First-principles data

rhombohedral Hf5 N4 (R-3m), dilute Sb solute / r²SCAN / enthalpy of solution of Sb 1.21 eV / solution energy of Sb referenced to its chemical potential at saturation 2.09 eV / Sb solute misfit volume ΔV 7.5 Å^3
triclinic Ni7 Pt1 Si8 (P-1), dilute Sb solute / r²SCAN / enthalpy of solution of Sb 1.13 eV / solution energy of Sb referenced to its chemical potential at saturation 1.38 eV / Sb solute misfit volume ΔV 9.5 Å^3 / solution enthalpy difference (at saturation minus from the element) 0.25 eV
monoclinic B3 Nb1 (C2/c), dilute Sb solute / r²SCAN / enthalpy of solution of Sb 4.96 eV / solution energy of Sb referenced to its chemical potential at saturation 4.96 eV / Sb solute misfit volume ΔV 7.6 Å^3
monoclinic Hf2 N3 Zr2 (C2/m), dilute Sb solute / r²SCAN / enthalpy of solution of Sb 3.63 eV / solution energy of Sb referenced to its chemical potential at saturation 5.48 eV / Sb solute misfit volume ΔV 9.2 Å^3